Calculated properties

Compound & Case & Method & Remark & Result \\
\hline
alpha-cristobalite SiO$_2$ (101) surface, single silanol coverage 4.9 /nm² & reaction O-WCl4* + H2O2 → O-WCl3(OOH)* + HCl (co-reactant's ligand exchange; following O-H* + WCl5 → O-WCl4* + HCl; the grafted W is bonded to one O and one OH of the surface), 1.63 nm² supercell & transition-state theory on RPBE//r2SCAN+rVV10 & r2SCAN+rVV10 missed its lab check on barriers; a lower path may exist; the saddle may be that of another motion & log10 of the number of barrier crossings per second per free site from the gas at 1 Torr, 300 °C 3.3; log10 of the number of barrier crossings per second per free site from the gas at 1 Torr, 400 °C 3.2; log10(k/s⁻¹) from the adsorbed state at 100 °C 5.6; log10(k/s⁻¹) from the adsorbed state at 200 °C 7.3; log10(k/s⁻¹) from the adsorbed state at 300 °C 8.5; log10(k/s⁻¹) from the adsorbed state at 400 °C 9.3 \\
(111)-oriented CaF$_2$ surface & ligand transfer F* + SiCl2(CH3)2 → Cl* + SiFCl(CH3)2, which hands Cl to a top Ca atom (originally bonded to 7 F), 1.52 nm² supercell & transition-state theory on ωB97M-V//r2SCAN+rVV10 & r2SCAN+rVV10 missed its lab check on barriers; a lower path may exist & common logarithm of the reaction frequency per free site in s⁻¹ at 150 °C, gas supplied at 1 Torr -1.6; common logarithm of the reaction frequency per free site in s⁻¹ at 250 °C, gas supplied at 1 Torr -1.3; common logarithm of the reaction frequency per free site in s⁻¹ at 350 °C, gas supplied at 1 Torr -1.1; log10(k/s⁻¹) from the adsorbed state at 150 °C 5.3; log10(k/s⁻¹) from the adsorbed state at 250 °C 6.5; log10(k/s⁻¹) from the adsorbed state at 350 °C 7.3 \\
Ge(111):H (1 H per top Ge) & etch step (*Ge)SiBr3 + H2O(g) → *GeH + SiBr3(OH)(g) (H2O breaking the last Si-Ge back bond), cell area 1.25 nm² & transition-state theory on rev-vdW-DF2//r2SCAN+rVV10 & r2SCAN+rVV10 missed its lab check on barriers & decadic logarithm of the barrier-crossing frequency per vacant site in s⁻¹ from the gas at 1 Torr and 25 °C -21.1; decadic logarithm of the barrier-crossing frequency per vacant site in s⁻¹ from the gas at 1 Torr and 250 °C -11.3; decadic logarithm of the barrier-crossing frequency per vacant site in s⁻¹ from the gas at 1 Torr and 600 °C -5.9; log10(k/s⁻¹) for barrier crossing from the adsorbed state at 25 °C -15.6; log10(k/s⁻¹) for barrier crossing from the adsorbed state at 250 °C -4.8 \\
strained H/GaN(0001) (ε$_∥$ = −3.0%, H-covered away from the active site) & reaction NH3(g) + CH3* → NH2* + CH4(g) (exchange with a surface group; the molecule's H atom bonds to the surface group's C atom, and the rest of the molecule stays on the surface) at a surface Ga atom, fractional H surface coverage 0.75, Ga-H at a neighbouring site, slab supercell with 0.99 nm² surface area per side & transition-state theory on r2SCAN+rVV10 & not checked against measurements & log10 of the number of barrier crossings per second per free site from the gas at 1 Torr, 700 °C 4.2; log10 of the number of barrier crossings per second per free site from the gas at 1 Torr, 900 °C 3.9; log10 of the number of barrier crossings per second per free site from the gas at 1 Torr, 1100 °C 3.7; log10(k/s⁻¹) from the adsorbed state at 700 °C 5.9; log10(k/s⁻¹) from the adsorbed state at 900 °C 7.2; log10(k/s⁻¹) from the adsorbed state at 1100 °C 8.0 \\
pristine In$_{0.5}$Ga$_{0.5}$As(110) & etch step CH3F(g) → CH3 (on 1 As) + F (on 1 Ga) (CH3F breaking its C-F bond), cell area 1.46 nm² & transition-state theory on rev-vdW-DF2//r2SCAN+rVV10 & not checked against measurements; the alloy is an ordered stand-in & decadic logarithm of the barrier-crossing frequency per vacant site in s⁻¹ from the gas at 1 Torr and 25 °C -3.3; decadic logarithm of the barrier-crossing frequency per vacant site in s⁻¹ from the gas at 1 Torr and 250 °C -1.2; decadic logarithm of the barrier-crossing frequency per vacant site in s⁻¹ from the gas at 1 Torr and 600 °C 0.2; log10(k/s⁻¹) for barrier crossing from the adsorbed state at 25 °C 0.4; log10(k/s⁻¹) for barrier crossing from the adsorbed state at 250 °C 4.7; log10(k/s⁻¹) for barrier crossing from the adsorbed state at 600 °C 7.1 \\
fluorinated monoclinic ZrO2(-111), with 18.0 F per nm² & ligand transfer F* + BCl3 → Cl* + BFCl2, which hands Cl to a top Zr atom (originally bonded to 5 F and 3 O; already with 1 Cl in place of as many F), 1.33 nm² cell & transition-state theory on HSE06-D3(BJ)//r2SCAN+rVV10 & r2SCAN+rVV10 missed its lab check on barriers; a lower path may exist; a surface atom is also pulled from its site; the starting surface has a lower form; the surface is metastable, as it has a lower form & common logarithm of the reaction frequency per free site in s⁻¹ at 150 °C, gas supplied at 1 Torr -4.2; common logarithm of the reaction frequency per free site in s⁻¹ at 250 °C, gas supplied at 1 Torr -3.2; common logarithm of the reaction frequency per free site in s⁻¹ at 350 °C, gas supplied at 1 Torr -2.6; log10(k/s⁻¹) from the adsorbed state at 150 °C 1.0; log10(k/s⁻¹) from the adsorbed state at 250 °C 2.9; log10(k/s⁻¹) from the adsorbed state at 350 °C 4.2 \\
clean (111) surface of silicon in its 2×2 adatom reconstruction & reaction Si3H8(g) → Si3H7* + H* (dissociative adsorption; Si3H7 goes to the Si rest atom and H to the Si adatom) at an adatom and the nearest rest atom (bare Si and bare Si), 1.54 nm² supercell & transition-state theory on r2SCAN+rVV10 & this method missed its lab check on barriers; a lower path may exist & log10 of the number of barrier crossings per second per free site from the gas at 1 Torr, 400 °C -0.8; log10 of the number of barrier crossings per second per free site from the gas at 1 Torr, 600 °C -0.4; log10 of the number of barrier crossings per second per free site from the gas at 1 Torr, 800 °C -0.1; log10 of the number of barrier crossings per second per free site from the gas at 1 Torr, 1000 °C 0.1; log10(k/s⁻¹) from the adsorbed state at 400 °C 7.5; log10(k/s⁻¹) from the adsorbed state at 600 °C 8.5 \\
2×1-reconstructed Ge(001), otherwise H-terminated & reaction SiH2Cl2(g) → SiH2Cl* + Cl* (dissociative adsorption; SiH2Cl goes to the Ge atom and Cl to the Ga atom) at the two atoms of one dimer (bare Ge and bare Ga), 2.56 nm² supercell & transition-state theory on HSE06-D3(BJ)//r2SCAN+rVV10 & r2SCAN+rVV10 missed its lab check on barriers & log10 of the number of barrier crossings per second per free site from the gas at 1 Torr, 300 °C 1.4; log10 of the number of barrier crossings per second per free site from the gas at 1 Torr, 400 °C 1.4; log10 of the number of barrier crossings per second per free site from the gas at 1 Torr, 500 °C 1.5; log10(k/s⁻¹) from the adsorbed state at 300 °C 7.0; log10(k/s⁻¹) from the adsorbed state at 400 °C 7.8; log10(k/s⁻¹) from the adsorbed state at 500 °C 8.4 \\
bare A face of InP(111) reconstructed with 2×2 periodicity & reaction CBr4(g) → CBr3* + Br* (dissociative adsorption; CBr3 goes to the P atom and Br to the In atom) at two bonded surface atoms (bare In and bare P), 1.80 nm² supercell & transition-state theory on rev-vdW-DF2//r2SCAN+rVV10 & r2SCAN+rVV10 missed its lab check on barriers; a spin crossing wasn't calculated & log10 of the number of barrier crossings per second per free site from the gas at 1 Torr, 400 °C 3.0; log10 of the number of barrier crossings per second per free site from the gas at 1 Torr, 550 °C 2.8; log10 of the number of barrier crossings per second per free site from the gas at 1 Torr, 700 °C 2.8; log10(k/s⁻¹) from the adsorbed state at 400 °C 11.2; log10(k/s⁻¹) from the adsorbed state at 550 °C 11.6; log10(k/s⁻¹) from the adsorbed state at 700 °C 11.8 \\
unpassivated β-Ga$_2$O$_3$(010) & reaction H2 → H* + H* (dissociative adsorption), 1.37 nm² supercell & transition-state theory on HSE06-D3(BJ)//r2SCAN+rVV10 & r2SCAN+rVV10 missed its lab check on barriers & log10 of the number of barrier crossings per second per free site from the gas at 1 Torr, 100 °C 5.1; log10 of the number of barrier crossings per second per free site from the gas at 1 Torr, 200 °C 4.7; log10 of the number of barrier crossings per second per free site from the gas at 1 Torr, 300 °C 4.5; log10 of the number of barrier crossings per second per free site from the gas at 1 Torr, 400 °C 4.3; log10(k/s⁻¹) from the adsorbed state at 100 °C 11.4; log10(k/s⁻¹) from the adsorbed state at 200 °C 11.5 \\
fluorinated bixbyite Y2O3(111), with 9.3 F per nm² & etch step *YF3 + HF(g) → *YF3-F + H (on 1 O), where F is shared with Y (HF splitting its H-F bond), 1.94 nm² cell & transition-state theory on RPBE//r2SCAN+rVV10 & not checked against measurements; the surface has many forms, and lower ones may exist & decadic logarithm of the barrier-crossing frequency per vacant site in s⁻¹ from the gas at 1 Torr and 250 °C -4.3; decadic logarithm of the barrier-crossing frequency per vacant site in s⁻¹ from the gas at 1 Torr and 600 °C -1.4; log10(k/s⁻¹) for barrier crossing from the adsorbed state at 25 °C -5.9; log10(k/s⁻¹) for barrier crossing from the adsorbed state at 250 °C 2.2; log10(k/s⁻¹) for barrier crossing from the adsorbed state at 600 °C 6.5 \\
otherwise clean GaAs(001)-β2(2×4) & reaction PH3(g) + Cl* → PH2* + HCl(g) (exchange with a surface group; the molecule's H atom bonds to the surface group's Cl atom, and the rest of the molecule stays on the surface) at a surface Ga atom at the trench's edge, a neighbouring As bears H, 2.55 nm² cell & transition-state theory on HSE06-D3(BJ)//r2SCAN+rVV10 & not checked against measurements; a higher saddle may lie on the way; the barrier may be largely the molecule's release from another site; the products lie above the transition state & log10 of the number of barrier crossings per second per free site from the gas at 1 Torr, 400 °C -5.6; log10 of the number of barrier crossings per second per free site from the gas at 1 Torr, 550 °C -4.1; log10 of the number of barrier crossings per second per free site from the gas at 1 Torr, 700 °C -3.0; log10(k/s⁻¹) from the adsorbed state at 400 °C -2.5; log10(k/s⁻¹) from the adsorbed state at 550 °C 0.3; log10(k/s⁻¹) from the adsorbed state at 700 °C 2.2 \\
clean InSb(110) & reaction Al(CH3)3(g) → Al(CH3)2* + CH3* (dissociative adsorption; Al(CH3)2 goes to the Sb atom and CH3 to the In atom) at two bonded surface atoms (bare In and bare Sb), 1.80 nm² cell & transition-state theory on ωB97M-V//r2SCAN+rVV10 & r2SCAN+rVV10 missed its lab check on barriers & log10 of the number of barrier crossings per second per free site from the gas at 1 Torr, 300 °C 3.6; log10 of the number of barrier crossings per second per free site from the gas at 1 Torr, 400 °C 3.1; log10 of the number of barrier crossings per second per free site from the gas at 1 Torr, 500 °C 2.8; log10(k/s⁻¹) from the adsorbed state at 300 °C 9.9; log10(k/s⁻¹) from the adsorbed state at 400 °C 10.3; log10(k/s⁻¹) from the adsorbed state at 500 °C 10.6 \\
(100)-oriented HfF$_4$ surface & ligand transfer F* + CCl4 → Cl* + CFCl3, which hands Cl to a top Hf atom (originally bonded to 6 F), 1.52 nm² supercell & transition-state theory on r2SCAN+rVV10 & this method missed its lab check on barriers; the products lie above the transition state & common logarithm of the reaction frequency per free site in s⁻¹ at 150 °C, gas supplied at 1 Torr 2.5; common logarithm of the reaction frequency per free site in s⁻¹ at 250 °C, gas supplied at 1 Torr 2.3; common logarithm of the reaction frequency per free site in s⁻¹ at 350 °C, gas supplied at 1 Torr 2.2; log10(k/s⁻¹) from the adsorbed state at 150 °C 9.0; log10(k/s⁻¹) from the adsorbed state at 250 °C 9.6; log10(k/s⁻¹) from the adsorbed state at 350 °C 10.1 \\
ScF3(100) at its sixfold site & ligand transfer F* + HCl → Cl* + HF, which hands Cl to a top Sc atom (originally bonded to 6 F), 1.62 nm² cell & transition-state theory on rev-vdW-DF2//r2SCAN+rVV10 & r2SCAN+rVV10 missed its lab check on barriers; a barrierless path may exist; a higher saddle may lie on the way; a lower path may exist; the products lie above the transition state & common logarithm of the reaction frequency per free site in s⁻¹ at 150 °C, gas supplied at 1 Torr 4.0; common logarithm of the reaction frequency per free site in s⁻¹ at 250 °C, gas supplied at 1 Torr 3.6; common logarithm of the reaction frequency per free site in s⁻¹ at 350 °C, gas supplied at 1 Torr 3.3 \\
Si$_{0.5}$Ge$_{0.5}$(100)-(2×1) with its dimer atoms each bearing one Cl & etch step (*Ge)(*Si)GeCl2 + Cl(g) → (*Ge)GeCl3 + *Si• (Cl• breaking the Ge-Si back bond, from the Ge side; once the site has reacted with 1 Cl2), at a site where one Ge atom starts bonded to Cl at 2.18, Cl at 2.27, Si at 2.44, Ge at 2.53 Å, 1.22 nm² cell & transition-state theory on RPBE//r2SCAN+rVV10 & r2SCAN+rVV10 missed its lab check on barriers; includes the strain of a crowded layer; one random arrangement of the alloy; semilocal DFT tends to lower or remove radicals' barriers; the path was followed in a higher electronic state; the saddle may be that of another motion; without the halogen atom's spin-orbit coupling & common logarithm of the reaction frequency per free site in s⁻¹ at 25 °C, gas supplied at 1 Torr -2.6; common logarithm of the reaction frequency per free site in s⁻¹ at 250 °C, gas supplied at 1 Torr 0.3; common logarithm of the reaction frequency per free site in s⁻¹ at 600 °C, gas supplied at 1 Torr 2.0 \\
H-terminated InN(0001) apart from the reaction site & reaction NH3(g) + C2H5* → NH2* + C2H6(g) (exchange with a surface group; the molecule's H atom bonds to the surface group's C atom, and the rest of the molecule stays on the surface) at a surface In atom, fractional H surface coverage 0.75, In-H at a neighbouring site, slab supercell with 1.30 nm² surface area per side & transition-state theory on r2SCAN+rVV10 & not checked against measurements & log10 of the number of barrier crossings per second per free site from the gas at 1 Torr, 550 °C 3.3; log10 of the number of barrier crossings per second per free site from the gas at 1 Torr, 700 °C 3.2; log10(k/s⁻¹) from the adsorbed state at 400 °C 2.4; log10(k/s⁻¹) from the adsorbed state at 550 °C 4.2; log10(k/s⁻¹) from the adsorbed state at 700 °C 5.4 \\
β-Si3N4(0001) with 6.0 NH2 and 6.0 NH per nm² & reaction N-Ta(NtBu)(NEt2)2* + N2H4 → N-Ta(NtBu)(NEt2)(NHNH2)* + HNEt2 (co-reactant's ligand exchange; following N-H* + Ta(NtBu)(NEt2)3 → N-Ta(NtBu)(NEt2)2* + HNEt2; the grafted Ta is bonded to one NH of the surface), 1.50 nm² cell & transition-state theory on r2SCAN+rVV10 & this method missed its lab check on barriers; a higher saddle may lie on the way & log10 of the number of barrier crossings per second per free site from the gas at 1 Torr and 100 °C -3.5; log10 of the number of barrier crossings per second per free site from the gas at 1 Torr and 200 °C -2.6; log10 of the number of barrier crossings per second per free site from the gas at 1 Torr and 300 °C -2.0; log10 of the number of barrier crossings per second per free site from the gas at 1 Torr and 400 °C -1.5; log10(k/s⁻¹) from the adsorbed state at 100 °C 0.0; log10(k/s⁻¹) from the adsorbed state at 200 °C 2.4 \\
β-phase ZrF$_4$($\bar{1}$11) & ligand transfer F* + AlCl(CH3)2 → CH3* + AlFCl(CH3), which hands CH3 to a top Zr atom (originally bonded to 6 F), 1.80 nm² supercell & transition-state theory on ωB97M-V//r2SCAN+rVV10 & r2SCAN+rVV10 missed its lab check on barriers; a higher saddle may lie on the way; a lower path may exist; the barrier may be largely the molecule's release from another site; the products lie above the transition state & common logarithm of the reaction frequency per free site in s⁻¹ at 350 °C, gas supplied at 1 Torr 4.5; log10(k/s⁻¹) from the adsorbed state at 150 °C 6.6; log10(k/s⁻¹) from the adsorbed state at 250 °C 7.5; log10(k/s⁻¹) from the adsorbed state at 350 °C 8.2 \\
bare InAs(111)B-(2×2) & reaction Al(CH3)3(g) → Al(CH3)2* + CH3* (dissociative adsorption) at two atoms of one trimer (bare As and bare As), 1.92 nm² supercell & transition-state theory on RPBE//r2SCAN+rVV10 & r2SCAN+rVV10 missed its lab check on barriers & log10 of the number of barrier crossings per second per free site from the gas at 1 Torr, 400 °C -9.6; log10 of the number of barrier crossings per second per free site from the gas at 1 Torr, 550 °C -7.8; log10 of the number of barrier crossings per second per free site from the gas at 1 Torr, 700 °C -6.5 \\
fluorinated m-HfO$_2$($\bar{1}$11), F areal density 18.3 × 10¹⁴ cm⁻² & ligand transfer F* + SiFCl3 → Cl* + SiF2Cl2, which hands Cl to a top Hf atom (originally bonded to 5 F and 3 O), 1.31 nm² supercell & transition-state theory on RPBE//r2SCAN+rVV10 & r2SCAN+rVV10 missed its lab check on barriers; the barrier may be largely the molecule's release from another site; the starting site has a lower form; the surface is metastable, as it has a lower form & common logarithm of the reaction frequency per free site in s⁻¹ at 150 °C, gas supplied at 1 Torr -21.9; common logarithm of the reaction frequency per free site in s⁻¹ at 250 °C, gas supplied at 1 Torr -17.8; common logarithm of the reaction frequency per free site in s⁻¹ at 350 °C, gas supplied at 1 Torr -14.9 \\
H-covered (0001) face of 4H-SiC & reaction SiH4(g) + H* → SiH3* + H2(g) (exchange with a surface group; the molecule's Si atom gives one of its own H atoms to the leaving group, and takes the surface's) at a surface Si atom, 0.98 nm² supercell & transition-state theory on HSE06-D3(BJ)//r2SCAN+rVV10 & not checked against measurements & log10 of the number of barrier crossings per second per free site from the gas at 1 Torr, 1100 °C -1.6; log10 of the number of barrier crossings per second per free site from the gas at 1 Torr, 1350 °C -0.2; log10 of the number of barrier crossings per second per free site from the gas at 1 Torr, 1600 °C 0.8 \\
bare bixbyite In2O3(111) & ligand transfer O* + POCl3 → O-POCl2* + Cl*, which hands Cl to a top In atom (originally bonded to 5 O), 1.78 nm² cell & transition-state theory on RPBE//r2SCAN+rVV10 & not checked against measurements; the ligand ends on another atom; this method's largest rise lies between other states & common logarithm of the reaction frequency per free site in s⁻¹ at 350 °C, gas supplied at 1 Torr -4.4 \\
clean m-WO$_3$(001) & etch step Br2(g) → Br (on 1 O) + Br (on 1 W) (Br2 breaking its Br-Br bond), 1.08 nm² supercell & transition-state theory on rev-vdW-DF2//r2SCAN+rVV10 & not checked against measurements & common logarithm of the reaction frequency per free site in s⁻¹ at 25 °C, gas supplied at 1 Torr -17.0; common logarithm of the reaction frequency per free site in s⁻¹ at 250 °C, gas supplied at 1 Torr -9.1; common logarithm of the reaction frequency per free site in s⁻¹ at 600 °C, gas supplied at 1 Torr -4.8; log10(k/s⁻¹) from the adsorbed state at 25 °C -13.9; log10(k/s⁻¹) from the adsorbed state at 250 °C -2.9; log10(k/s⁻¹) from the adsorbed state at 600 °C 2.9 \\